TiSi2-type titanium digermanide was studied in phonons alone in r²SCAN, at 300 K, where its r2SCAN electron mean free path at 300 K, including any spin-orbit correction equals 11.2 nm and its phonon-limited electrical resistivity at 300 K equals 13.91 μΩ·cm. In the lab, it shows a resistivity of 20 μΩ cm.

orthorhombic YOs2SiC (Cmcm) was studied in the Boltzmann equation for a metal (on r²SCAN's electron-phonon coupling, with PBEsol's spin-orbit correction), where its r2SCAN electron mean free path at 300 K, including any spin-orbit correction equals 3.9 nm, its phonon-limited electrical resistivity at 300 K equals 50.70 μΩ·cm, its 300 K resistivity of 8-nm-wide square nanowires from r2SCAN, corrected for spin-orbit interaction where applicable equals 42.0 μΩ·cm, its τ_Drude (300 K, r2SCAN, SOC-corrected where applicable) equals 9.6 fs, its resistivity anisotropy ρ_max/ρ_min (r2SCAN, with any spin-orbit correction) equals 3.03 and its phonon-limited resistivity at 300 K along the most conductive direction (r2SCAN, with any spin-orbit correction) equals 32.47 μΩ·cm.

Within phonons alone in r²SCAN, at 300 K, orthorhombic Ti3GaC (Cmcm) is found to have a r2SCAN electron mean free path at 300 K, including any spin-orbit correction of 4.3 nm and a resistivity due to phonon scattering at 300 K, calculated with the r2SCAN functional and any correction for spin-orbit interaction of 29.87 μΩ·cm.

orthorhombic Hf3BN2 (Immm) was studied in the Boltzmann equation for a metal (on r²SCAN's electron-phonon coupling, with PBEsol's spin-orbit correction), where its r2SCAN electron mean free path at 300 K, including any spin-orbit correction equals 9.1 nm, its resistivity due to phonon scattering at 300 K, calculated with the r2SCAN functional and any correction for spin-orbit interaction equals 16.59 μΩ·cm, its 300 K resistivity of 8-nm-wide square nanowires from r2SCAN, corrected for spin-orbit interaction where applicable equals 22.1 μΩ·cm, its τ_Drude (300 K, r2SCAN, SOC-corrected where applicable) equals 10.7 fs, its resistivity anisotropy ρ_max/ρ_min equals 1.43 and its minimum eigenvalue of the electron-phonon resistivity tensor ρe-ph at 300 K equals 13.89 μΩ·cm.